Simulation summary

EAM (force field) predicts that Fe2CoPdNi4 (Pmmm, No. 47) has a frequency of the lowest Γ-point optical mode (negative values denote imaginary frequencies) of 123.3 cm^-1.

GGA-PBEsol gives ordered Mg0.5Zn0.5O (P-4m2, No. 115) a frequency of the lowest Γ-point optical mode (negative values denote imaginary frequencies) of 181.2 cm^-1, a one-third of the trace of the high-frequency dielectric tensor of 3.803 and a polarization-averaged long-wavelength refractive index of 1.950.

PET-OMat-S (machine-learned potential) gives a two-dimensional (2D) nanosheet of CaCdCl4 (uniaxially strained in-plane by +1.5%, normal to a shortest lattice vector) a frequency of the lowest Γ-point optical mode (negative values denote imaginary frequencies) of 53.13 cm^-1.

DFT-LDA predicts that ordered GeS0.5Se0.5 (Pmn21, No. 31) has a frequency of the lowest Γ-point optical mode (negative values denote imaginary frequencies) of 43.88 cm^-1.

MACE-MPA-0 (machine-learned potential) predicts that Li6CdO4 (P42/nmc, No. 137) has a frequency of the lowest Γ-point optical mode (negative values denote imaginary frequencies) of 69.60 cm^-1.

r²SCAN predicts that ordered Al1.5Ga0.5O3 (Cm, No. 8) (+1.5% (010) biaxial strain) has a frequency of the lowest Γ-point optical mode (negative values denote imaginary frequencies) of 161.2 cm^-1.

DFT-LDA gives PbTiO3 (P4mm, No. 99) a frequency of the lowest Γ-point optical mode (negative values denote imaginary frequencies) of 73.49 cm^-1, a one-third of the trace of the high-frequency dielectric tensor of 7.615 and a polarization-averaged long-wavelength refractive index of 2.760. Measurements on it find an electronic permittivity of 6.25 and a refractive index of 2.668 (ceramic, at 633 nm).

GGA-PBEsol gives Ga4BiAs2Sb (Pmm2, No. 25) a frequency of the lowest Γ-point optical mode (negative values denote imaginary frequencies) of 39.92 cm^-1.

MACE-MPA-0 (machine-learned potential) predicts that Ga3NPAs (Cm, No. 8) has a frequency of the lowest Γ-point optical mode (negative values denote imaginary frequencies) of 63.55 cm^-1.

GGA-PBE gives a two-dimensional (2D) nanosheet of InSbSTe2 (constrained to the BiSbSTe2 lattice) a frequency of the lowest Γ-point optical mode (negative values denote imaginary frequencies) of -35.06 cm^-1.

PBE+D3(BJ) predicts that WSSe (P-6m2, No. 187) (-1% (0001) biaxial strain) has a frequency of the lowest Γ-point optical mode (negative values denote imaginary frequencies) of 29.08 cm^-1.

GGA-PBEsol predicts that BaCd2Sb2 (P-3m1) (on the lattice of BaCd2As2) has a frequency of the lowest Γ-point optical mode (negative values denote imaginary frequencies) of 50.01 cm^-1.